Calculated properties

When tetragonal TiIrCoAl intermetallic (P4mm, #99) is calculated with DFT (PBE) (remark: doubtful), the average band velocity magnitude at EF is 2.349 10⁵ m/s.